Crystal & Symmetry & Case & Method & Remark & Result \\
\hline
non-crystalline Si$_{2}$N$_{2}$O & - & one He atom, bottleneck of one cell, ring = 5 Si + 3 N + 2 O, d(bottleneck center–nearest atom) = 1.58 Å in the unperturbed host, guest–host d$_{min}$ = 1.99 Å for He···O & r²SCAN+rVV10 & not checked against measurements; a learned potential made the glass & barrier to permeation (highest point of the easiest path through the glass, relative to the free gas) 1.55 eV; barrier to diffusion (highest point of the easiest path through the glass, relative to the lowest site) 1.55 eV; zero-point correction to the barrier to permeation 0.09 eV \\
electron-induced heterolytic cleavage ReS$_{2}$ → ReS⁺ + S⁻ in the gas phase & - & - & r²SCAN-D4//ωB97X-D3(BJ) & not checked against measurements & thermochemical threshold energy at 0 K 11.21 eV \\
NiSi (amorphous) & - & structure obtained by quenching the liquid & PBEsol & a learned potential made the glass & typical distance from Ni to the nearest Ni 2.50 Å; typical distance from Ni to the nearest Si 2.27 Å; typical distance from Si to the nearest Si 2.53 Å \\
InPdLi$_{2}$ & F-43m & - & PBEsol & not checked against measurements & ballistic conductance per area (across the (001) plane) 0.863 ×10¹⁵ S/m²; ballistic conductance per area (across the (110) plane) 0.822 ×10¹⁵ S/m²; ballistic conductance per area (across the (111) plane) 0.843 ×10¹⁵ S/m²; ballistic conductance per area (mean over all planes) 0.842 ×10¹⁵ S/m² \\
NbAl$_{3}$ & I4/mmm & random substitution of aluminum by niobium, D0_22 phase, defects on 4% of Al sites, or 3.1 per 100 total sites & PBEsol & - & shortest distance from Nb to the nearest Nb 2.58 Å; shortest distance from Nb to the nearest Al 2.62 Å; shortest distance from Al to the nearest Al 2.67 Å \\
Si(100)-(2×1) with the dangling bond of each dimer atom saturated by H & - & band of the antisymmetric Si-Cl stretch of Cl bonded to Si (2 modes per cell) at the reacting site after the step Si-H* + SiCl4 → Si-SiCl3* + HCl, 1.2 nm² per periodic cell & PBEsol & not checked against measurements; the product may have lower forms; rough, from few k-points & infrared intensity (per cell, summed over both in-plane directions) 360 km/mol \\
amorphous SiO2 with 4.1 Si-CH3 per nm² & - & etch step (*O)3Si(CH3) + HF(g) + H2O(g) → (*O)3SiF + CH4(g) + H2O(g) (HF replacing CH3, with H2O as the proton's relay), initial first coordination shell of one Si: O at 1.62, 1.64, 1.67 Å and C at 1.85 Å, in-plane cell area 1.45 nm² & r²SCAN+rVV10 & one patch of a glass that a learned potential made; one site of one small amorphous model & Si-F distance at the transition state (a bond that the reaction forms) 1.76 Å; O-H distance at the transition state (a bond that the reaction forms) 1.01 Å; C-H distance at the transition state (a bond that the reaction forms) 1.46 Å; F-H distance at the transition state (a bond that the reaction breaks) 1.61 Å; O-H distance at the transition state (a bond that the reaction breaks) 1.17 Å; Si-C distance at the transition state (a bond that the reaction breaks) 2.10 Å \\
Ru & P6$_{3}$/mmc & Sc solute atom at an Ru lattice site, coherent TB on (10-12), & RPBE on r²SCAN geometries & not checked against measurements; the reference site may not be converged & segregation energy (on the tighter site in the fault plane, negative if bound) 0.113 eV; segregation energy (on the lowest site near the fault, negative if bound) -0.807 eV \\
In-Ga-Zn oxide (amorphous, 1:2:1 metal atomic ratio) & - & O atom (bonded to 1 In, 1 Ga and 1 Zn; 2.99 Å from the defect) at interstitial H (charge +1; as a hydroxyl; nearest metals Ga at 2.4 Å, Ga at 2.4 Å, Ga at 2.7 Å, Ga at 2.8 Å and Ga at 3.2 Å) & r²SCAN & not checked against measurements; a learned potential made the glass; includes a lasting rearrangement of the glass; without the cell's charged background, about 0.2 eV higher per unit of positive charge; with the core hole its sign may differ & initial-state O 1s binding-energy shift (relative to its element's mean in the defect-free film) 0.05 eV; initial-state O 1s binding-energy shift (relative to the same atom without the defect) 0.02 eV \\
Si(OH)$_{3}$-NHCH$_{3}$ cluster model of SiCN at the second transition state of Si–N cleavage by HF(aq) with H$_{3}$O⁺(aq) & - & 3 further explicit waters, etchant at 1 mol/L, its parts already together, associative path; at this point: Si-N breaks and H transfer & B3LYP-D4/C-PCM & - & Si-N distance (bond to the leaving group) 2.852 Å; magnitude of the imaginary frequency 67 cm-1 \\
AlMgY & P-62m & r2SCAN lattice parameters and atomic positions & HSE06 + Boltzmann transport with a constant relaxation time & the same calculation in r2SCAN missed its lab check on Hall coefficients for a constant mean free path; the mean Hall coefficient's sign depends on the scattering that is assumed; so anisotropic that a polycrystal's value can lie far from the mean & ordinary weak-field Hall coefficient at 295 K (negative if electron-like) (field along a) -13.2 ×10⁻¹⁰ m³/C; ordinary weak-field Hall coefficient at 295 K (negative if electron-like) (field along c) 73.7 ×10⁻¹⁰ m³/C; ordinary weak-field Hall coefficient at 295 K (negative if electron-like) (averaged over directions) 15.7 ×10⁻¹⁰ m³/C \\
bare Ir(111) slab & - & C atom (in C8H13Pt; bonded to 3 H and C) of the adsorbed product of the step Pt(MeCp)Me3 → Pt(MeCp)Me2* + Me*, adsorbed at an areal density of 0.98/nm² & r²SCAN ΔSCF on r²SCAN+rVV10 geometries & its lab check passed, but had no case like this; the product may have lower forms & core-level C 1s binding energy (from the Fermi level, calibrated to one measured line) 284.39 eV \\
polar orthorhombic (Pca21) ZrO2 with Gd on 6.25% of the cation sites and Ta on 6.25% of the cation sites & - & stress-free, one quasi-random Zr28Gd2Ta2O64 cell, uniform polarization reversal through the tetragonal structure & LDA & not checked against measurements; probably an upper bound & switching barrier 30.9 meV per formula unit \\
HF adsorbed on hydroxylated monoclinic HfO$_{2}$(-111), with 2.3 terminal OH, 2.3 bridging OH and 2.3 H$_{2}$O per nm² & - & adsorbed without dissociation, 0.76/nm² & r²SCAN+rVV10 & at best metastable, as a reacted form is lower in r2SCAN+rVV10 & shortest hydrogen bond (F-H···O, from the adsorbate's H to the acceptor) 1.44 Å; largest change in F-H bond length on adsorption 0.077 Å \\
gaseous CrH & - & name: chromium monohydride & binary-encounter-Bethe (BEB) theory on Hartree-Fock orbitals with an ωB97M-V threshold & not checked against measurements; Hartree-Fock's electronic state may differ from DFT's & total electron-impact ionization cross section at 50 eV 4.53 Å²; total electron-impact ionization cross section at 70 eV 4.55 Å²; total electron-impact ionization cross section at 100 eV 4.33 Å²; total electron-impact ionization cross section at 200 eV 3.48 Å²; total electron-impact ionization cross section at 500 eV 2.13 Å²; total electron-impact ionization cross section at 1000 eV 1.33 Å² \\
adsorbate-free Co(0001) surface & - & ordered monolayer of the sulfonic acid C8H18O3S (R-SO3H → RSO3* + ½ H2, R = octyl), 3.17 molecules/nm², 1 per cell & BEEF-vdW on rev-vdW-DF2 geometries & this kind of calculation missed its lab check; such changes were mostly too negative & change in work function on coating 0.16 eV \\
gaseous LuCl3⁻ & - & doublet, anion of: lutetium trichloride & ωB97X-D3(BJ) & - & Lu-Cl distance (center to ligand) 2.455 Å; Cl-Lu-Cl angle 112 degrees \\
InAs & F-43m & Ge on In's site at the antiphase boundary on (110), after sliding sideways from the ideal structure, charge +1 & HSE06 on r²SCAN geometries & not checked against measurements; the reference site may not be converged & segregation energy (on the site nearest the fault plane, negative if bound) -0.403 eV \\
atomic N adsorbed on TiN(111), with a full layer of O in the places of the next N, and H on one O in three & - & areal density of adsorbates: 1.08 nm⁻² & r²SCAN+rVV10 & an idealized termination; a bond of the surface opens & shortest bond from adsorbate N to surface Ti 1.85 Å \\
gaseous AlH(NMe2)2⁺ & - & doublet, cation of: bis(dimethylamido)hydridoaluminium & ωB97X-D3(BJ) & - & Hirshfeld charge on the Al atom 0.64 e; Hirshfeld charge on the lone H on the central Al -0.11 e; least positive Hirshfeld charge on one dimethylamido ligand -0.02 e; most positive Hirshfeld charge on one dimethylamido ligand 0.49 e; Hirshfeld spin population on the Al atom 0.03; Hirshfeld spin population on the lone H on the central Al 0.00 \\
Si(OH)F$_{2}$-F + H$_{3}$O⁺(aq) (acid hydrolysis, Si–F cleavage) & - & 3 added explicit waters, c(etchant) = 1 mol/L, along the associative path & ωB97M-V/SMD//B3LYP-D4 & this method missed its lab check; probably too high, as the hydronium must stay beside the bond & Gibbs energy barrier at 25 °C (largest rise from the reactants or any minimum reached first) 76.8 kJ/mol; log10 of the Eyring rate per bond in s⁻¹ (25 °C, 1 mol/L of etchant) -0.7; log10 of the second-order Eyring rate constant per bond in L mol⁻¹ s⁻¹ (25 °C, dilute limit) -0.7 \\
electron-induced heterolytic cleavage TaH$_{2}$Cl$_{2}$ → TaHCl$_{2}$⁺ + H⁻ in the gas phase & - & - & PBE0-D3(BJ)//ωB97X-D3(BJ) & not checked against measurements & thermochemical threshold energy at 0 K 10.10 eV \\
bixbyite In2O3 & Ia-3 & Ga migration by the interstitial mechanism, path: the lowest for long-range travel, charge +3 & HSE06 & not checked against measurements & migration barrier 1.15 eV \\
a-Si$_{3}$N$_{4}$ with 4.3 NH$_{2}$/nm² and 4.3 NH/nm² & - & reaction N-H* + RuO4 → N-RuO3(OH)*, in-plane cell area 1.16 nm² & r²SCAN+rVV10 & one patch of a glass that a learned potential made; the slab has a lower form & Bader charge of the reacting H atom at the transition state 0.56 e; Bader charge of the reacting Ru atom at the transition state 2.17 e; Bader charge of the reacting O atom at the transition state -0.91 e \\
gas-phase dissociative ionization e⁻ + SiH2(nBu) → SiH2 + nBu⁺ (rearranged) + 2 e⁻ & - & - & PBE0-D3(BJ)//ωB97X-D3(BJ) & not checked against measurements & thermochemical threshold energy at 0 K 9.79 eV \\
5-layer-thick MoSe$_{2}$ nanosheet stacked as AbA BcB CaC AbA BcB & - & atomic planes listed from the bottom, A/B/C for anions and a/b/c for cations & HSE06 on r²SCAN+rVV10 geometries & not checked against measurements & conduction band minimum relative to the vacuum above (at 0.56 of the way from Γ to K) -4.022 eV; share of the conduction band minimum on layer 1 from the bottom 24 %; share of the conduction band minimum on layer 2 from the bottom 39 %; share of the conduction band minimum on layer 3 from the bottom 26 %; share of the conduction band minimum on layer 4 from the bottom 10 %; share of the conduction band minimum on layer 5 from the bottom 2 % \\
SiH$_{3}$F adsorbate on W(110) & - & - & r²SCAN+rVV10//rev-vdW-DF2 & the same calculation in rev-vdW-DF2 missed its lab check & adsorption energy (negative if bound) -3.23 eV; formation energy (against HF(g), SiH4(g) and H2(g)) -4.38 eV \\
amorphous InGaZnO$_{4}$ (a-InGaZnO$_{4}$) & - & O atom (bonded to 1 In, 1 Ga and 1 Zn; 3.42 Å from the defect) at interstitial H (charge -1; as a hydroxyl; nearest metals Zn at 2.2 Å, Zn at 2.3 Å, Ga at 2.4 Å, In at 2.7 Å and In at 3.0 Å) & r²SCAN & not checked against measurements; a learned potential made the glass; it may ionize in a larger cell; metals trap two of the electrons, and in HSE06 such forms are almost never as stable as charge +1; includes a lasting rearrangement of the glass; without the cell's charged background, about 0.2 eV higher per unit of positive charge; with the core hole its sign may differ & initial-state O 1s binding-energy shift (relative to its element's mean in the defect-free film) -0.22 eV; initial-state O 1s binding-energy shift (relative to the same atom without the defect) -0.05 eV \\
TaAs & I4$_{1}$md & free-standing [100] NW (diameter 1.24 nm), Ta$_{12}$As$_{12}$ per period, 24 atoms in total & PBEsol on rescaled r²SCAN geometries & not checked against measurements; partly reconstructed from the ideal cut & excess energy over the bulk crystal (0 K) 0.745 eV/atom; excess energy per nominal surface area (0 K) 2.16 J/m² \\
SiH4 adsorbed on zinc-blende ZnS(110), with one H2S for each top Zn, a third of them split into SH and H & - & adsorbed without dissociation, 0.82/nm² & HSE06-D3//r²SCAN+rVV10 & not checked against measurements; the surface is metastable, as it has a lower form & adsorption energy (negative if bound) -0.33 eV \\
gaseous Cr(CO)4⁺ & - & sextet, cation of: tetracarbonylchromium & PBE0-D3(BJ)//ωB97X-D3(BJ) & a ground state's spin is unsure & electronic energy of the quartet relative to the sextet -0.09 eV \\
non-crystalline Y$_{2}$O$_{3}$ & - & reaction Y-O + H2O → Y-OH + H-O of one molecule with one Y-O bond, min. found across such bonds & r²SCAN on r²SCAN+rVV10 geometries & the same calculation in r2SCAN+rVV10 missed its lab check on reaction energies; a learned potential made the glass; the search is unsure in glasses with a metal; the attacked bond doesn't fully break & reaction energy (from the free gas and the empty glass, negative if favourable) -1.33 eV \\